First-principles data

Al4Zr3Ta3N12 [R-3m] was studied in DFT (r2SCAN), where its magnetic moment equals 0.00 μB/atom. Within r2SCAN+rVV10, Cd2TaF6 [P-1] is found to have a shear modulus μ of 8 GPa and a tensile modulus of 22 GPa. UTiNi2H6 [Amm2] was studied in DFT (r2SCAN) (remark: the magnetic order is undecided), where its max. atomic moment equals 1.65 Bohr magnetons, its magnetization equals 0.00 T, its modulus of the electron spin polarization P(EF) equals 0.00 % and its energy by which FM order is favored over the best competing order equals -2 meV per magnetic atom. HfTiZn3Ga2Ge [Pmmm] was studied in DFT (r2SCAN), where its calculated electronic band gap equals 0.00 eV. RaTe [P63/mmc] was studied in r2SCAN+rVV10, where its volumetric mass density equals 6.22 g/cm^3, its E_hull (compound itself excluded from the hull) equals 77 meV per atom and its E_coh per atom equals 4.01 eV atom⁻¹. Within DFT (r2SCAN), CdZnPBr [Pna21] is found to have a magnetic moment of 0.00 μB/atom. Within hybrid DFT (HSE06), BiCuMg2W4O16 [P2/c] is found to have a calculated band gap with SOC of 2.12 eV, a volumetric mass density of 7.51 g/cm^3 and an E_hull (compound itself excluded from the hull) of 19 meV per atom. Ca2LaAgAsBr5 [P-3m1] was studied in r2SCAN+rVV10, where its atomic volume equals 30.7 Å3/atom.